Computed values

Q: What does r2SCAN+rVV10 give for one NH3 molecule in BPSG (Si28B6P4O75 model, Si:B:P = 14:3:2) (static, min.-energy site, 1 cell, d(center–nearest atom) = 2.2 Å in pristine glass, min. contact d(N···B) = 1.69 Å) (remark: the glass is a bond-switching model; a structure isn't fully relaxed)?
A: The ω_harm of the guest (7th highest mode, fixed host) is 830 1/cm, the ω_harm of the guest (8th highest mode, fixed host) is 820 1/cm, the ω_harm of the guest (9th highest mode, fixed host) is 440 1/cm, the ω_harm of the guest (10th highest mode, fixed host) is 290 1/cm, the ω_harm of the guest (11th highest mode, fixed host) is 250 1/cm and the ω_harm of the guest (12th highest mode, fixed host) is 220 1/cm.

Task: estimate the r2SCAN+rVV10 result for one CO2 molecule in low-k organosilicate glass (SiCOH) with a 2:3 CH3:Si ratio (Si27C18O45H54 supercell) (transition state at a single cell's bottleneck: centre to nearest atom of the empty glass 1.94 Å, shortest guest–glass separation O···H 2.41 Å) (remark: the glass is a bond-switching model; what the saddle joins is unconfirmed; the top is approximate, as no saddle converged).
Answer: ω_harm of the guest (7th highest mode, fixed host) 70 1/cm and ω_harm of the guest (8th highest mode, fixed host) 50 1/cm

Task: estimate the r2SCAN+rVV10 result for one CH4 molecule in hydrogenated amorphous silicon carbide (a-SiC:H, 42 at.% H, Si40C44H60 cell) (TS at the bottleneck of a single cell, center 1.55 Å from the nearest atom of the guest-free glass, closest contact d(H···H) = 1.59 Å) (remark: the glass is a bond-switching model).
Answer: ω_harm of the guest (13th highest mode, fixed host) 290 1/cm and ω_harm of the guest (14th highest mode, fixed host) 230 1/cm

Task: estimate the r2SCAN+rVV10 result for one CO2 molecule in organosilicate glass (SiCOH) with one methyl group to each Si (modelled as Si22C22O33H66) (at one cell's lowest site, centred 2.13 Å from the nearest atom of the undisturbed glass, closest contact C to H 2.56 Å, at rest) (remark: the glass is a bond-switching model).
Answer: highest harmonic frequency from the guest-only partial Hessian 2410 1/cm, 2nd highest harmonic frequency of the guest (host atoms fixed) 1350 1/cm, 3rd highest harmonic frequency from the guest-only partial Hessian 630 1/cm, ω_harm of the guest (4th highest mode, fixed host) 620 1/cm, ω_harm of the guest (5th highest mode, fixed host) 140 1/cm and ω_harm of the guest (6th highest mode, fixed host) 120 1/cm

Q: What does r2SCAN+rVV10 give for one triplet O2 molecule in non-crystalline SiO2 of normal mass density from a bond-switching simulation (guest stationary in the most stable position of one cell, its centre 2.81 Å from the nearest atom of the empty glass, nearest guest–host pair O–O at 2.87 Å) (remark: the glass is a bond-switching model; the search can miss sites where the gas takes an electron or reacts; a structure isn't fully relaxed)?
A: The highest harmonic frequency from the guest-only partial Hessian is 1640 1/cm, the 2nd highest harmonic frequency of the guest (host atoms fixed) is 140 1/cm, the 3rd highest harmonic frequency from the guest-only partial Hessian is 110 1/cm, the ω_harm of the guest (4th highest mode, fixed host) is 100 1/cm, the ω_harm of the guest (5th highest mode, fixed host) is 70 1/cm and the ω_harm of the guest (6th highest mode, fixed host) is 50 1/cm.

Q: What does r2SCAN+rVV10 give for one N2 molecule in organosilicate glass (SiCOH) with one methyl group to three Si (modelled as Si30C10O55H30) (at one cell's bottleneck, centred 1.83 Å from the nearest atom of the undisturbed glass, closest contact N to H 2.46 Å, at the transition state) (remark: the glass is a bond-switching model)?
A: The highest harmonic frequency from the guest-only partial Hessian is 2500 1/cm, the 2nd highest harmonic frequency of the guest (host atoms fixed) is 220 1/cm, the 3rd highest harmonic frequency from the guest-only partial Hessian is 180 1/cm, the ω_harm of the guest (4th highest mode, fixed host) is 150 1/cm and the ω_harm of the guest (5th highest mode, fixed host) is 100 1/cm.

Q: What does r2SCAN+rVV10 give for one CO2 molecule in OH-containing amorphous SiO2 (OH/Si molar ratio 1/6, cell composition Si36O75H6) (guest stationary in the most stable position of one cell, its centre 3.02 Å from the nearest atom of the empty glass, nearest guest–host pair O–O at 2.99 Å) (remark: the glass is a bond-switching model)?
A: The ω_harm of the guest (7th highest mode, fixed host) is 80 1/cm, the ω_harm of the guest (8th highest mode, fixed host) is 60 1/cm and the ω_harm of the guest (9th highest mode, fixed host) is 60 1/cm.